added Mo atom in a-Si₄O₅N₂, charge: 0, configurational average over supercells / r2SCAN meta-GGA (remark: not checked against measurements; a learned potential made the glass; a lower path may be missing) / migration barrier over 10 Å from the lowest-energy site: 3.63 eV